Simulation summary

the volatilization of 2 formula units of crystalline ZrF4 as one Zr2F8 molecule (framework structure, space group P42/m, 8 formula units per primitive cell) was studied in rev-vdW-DF2 (remark: this method missed its lab check on differences between like compounds; probably too high, as the crystal has no thermal expansion or disorder), where its ΔS_subl (T = 298 K, P = 1 bar) equals 309 J/(mol K).
wz-GaN with a cation-site La concentration of 16.7% ((0001) film at 0% biaxial strain, one quasi-random Ga40La8N48 cell) was studied in r²SCAN (remark: the same calculation in HSE06 missed its lab check), where its theoretical band gap (counting any defect levels) equals 1.7 eV.